Calculated properties

r2SCAN+rVV10 gives a suspended 6-cation-layer-thick TiO2 membrane cut parallel to the (101) plane of anatase (I41/amd) (unpassivated slab, 2×1 in-plane supercell, 1 Ce in place of Ti per 39 Å², dopants in the second cation plane) (remark: not checked against measurements) an average change in bond vectors upon doping, cation layer 1 counted from the surface near the dopants of 0.04 Å, an average change in bond vectors upon doping, cation layer 2 counted from the surface near the dopants of 0.21 Å, an average change in bond vectors upon doping, cation layer 3 counted from the surface near the dopants of 0.09 Å, an average change in bond vectors upon doping, cation layer 4 counted from the surface near the dopants of 0.03 Å, an average change in bond vectors upon doping, cation layer 5 counted from the surface near the dopants of 0.01 Å and an average change in bond vectors upon doping, cation layer 6 counted from the surface near the dopants of 0.01 Å.

r2SCAN+rVV10 predicts that a free-standing Hf0.5Zr0.5O2 slab (parent phase: polar orthorhombic Pca21, orientation: (001), cation layers: 6) (c as polar axis, alternating Hf and Zr planes, 1×2 cell, positive face terminated by 2 OH⁻ and negative face by 2 H⁺, 2 Lu for Hf with 1 O vacancy per cell of 53 Å², dopants in the mid-slab layers) (remark: not checked against measurements) has a mean doping-induced bond-vector change in cation layer 1 from the positive polar face of 0.03 Å, a mean doping-induced bond-vector change in cation layer 2 from the positive polar face of 0.04 Å, a mean doping-induced bond-vector change in cation layer 3 from the positive polar face of 0.17 Å, a mean doping-induced bond-vector change in cation layer 4 from the positive polar face of 0.31 Å, a mean doping-induced bond-vector change in cation layer 5 from the positive polar face of 0.49 Å and a mean doping-induced bond-vector change in cation layer 6 from the positive polar face of 0.48 Å.

r2SCAN+rVV10 predicts that an unsupported 6-cation-layer ZrO2 (-111) slab cleaved from the monoclinic P21/c phase (unpassivated, 1 Sn on Zr sites per 44 Å² surface cell, dopants in the top cation layer) (remark: not checked against measurements) has an average change in bond vectors upon doping, cation layer 1 counted from the surface near the dopants of 0.03 Å, an average change in bond vectors upon doping, cation layer 2 counted from the surface near the dopants of 0.02 Å, an average change in bond vectors upon doping, cation layer 3 counted from the surface near the dopants of 0.00 Å, an average change in bond vectors upon doping, cation layer 4 counted from the surface near the dopants of 0.00 Å, an average change in bond vectors upon doping, cation layer 5 counted from the surface near the dopants of 0.00 Å and an average change in bond vectors upon doping, cation layer 6 counted from the surface near the dopants of 0.00 Å.